DFT results

Formula  Symmetry  Case  Functional  Remark  Indium-115 isotropic HFC constant [MHz]  ¹¹⁵In dipolar hyperfine coupling T (A∥ = A_iso + 2T) [MHz]
bixbyite In2O3  -  Ti_{In}-O_{i} pair, charge 0, spin 1/2, on the In site with 6 O at a mean 2.19 Å, about C1 symmetry, nucleus: In with 6 O at 2.12 to 2.20 Å, 3.76 Å from the atom with the most spin  DD-PBE0 on HSE06 geometries  this charge is never the stable one; the isotropic part lacks core polarization  -45.9  2.02
ZnGaInO4  P2/m  Li_{Zn}, Ga and Zn ordered in rows, charge +1, spin 1, about C1 symmetry, nucleus: In with 6 O at 2.15 to 2.26 Å, 3.09 Å from the atom with the most spin  DFT-HSE06  the isotropic part lacks core polarization  -19.1  -0.39